Computed values

We ran SevenNet-l3i5 (machine-learned potential) on YHOS (space group P21/m) and found that its formation enthalpy is -2.04 eV per atom.

When a Mg_Bi (q = 0) center in Mg2BiN (space group R-3m) (28-atom cell, from the pure elements) is calculated with SOGGA11 (remark: doubtful: it includes the strain energy of another functional's geometry), the ΔEf is 0.45 eV.

When WRu2Ni2 (space group Fmm2) is calculated with MACE-MPA-0 (machine-learned potential), the incompressibility is 258 GPa.

When a Ru_Ir center (next to 3 Al and 6 Th) in ThIrAl (space group P31m) (1 in 9) is calculated with PBEsol, the substitutional energy is 0.89 eV.

When FePt2Ni8 (space group C2/m) is calculated with PBEsol+DMFT, the highest long-lived on-site d-electron moment in the paramagnetic (PM) phase is 2.621 μB and the maximum short-time (τ = 0) d-shell moment is 2.822 μB.

When Sr2PdGa10(101) surface (space group I4/mmm) (4.3 Å film) is calculated with r2SCAN, the WF is 3.88 eV.

We ran PBEsol+D3 on a Sb_As center in Ga4N2PAs (space group Amm2) (1 in 6) (remark: doubtful: it includes the strain energy of another functional's geometry) and found that its substitutional energy is 1.43 eV.

When InMnF3(100) surface (space group C2/m) (21.6 Å film) is calculated with HISS (remark: not the ground state), the EA is 2.63 eV.

We ran r2SCAN-L on Zr2PdAu3 (space group P4mm) and found that its DOS within ~0.4 eV of EF is 0.438 states/eV per atom.

We ran r2SCAN+D3(BJ) on a Sb_Se center (site 5 of 7) in TiPt4S3Se7 (space group Cm) (14.3% Sb) and found that its DOS within ~0.4 eV of EF is 0.210 states/eV per atom.

We ran PBEsol on the (110) surface of CdZnTe2 (space group Pmc21) (11.5 Å film) and found that its E_vac − E_VBM is 5.23 eV.

When SiO2 (space group P6222) is calculated with LDA (remark: doubtful: it includes the strain energy of another functional's geometry), the formation enthalpy is -3.02 eV per atom. Experimentally, SiO2 (phase not stated) has a formation enthalpy of -911 kJ/mol.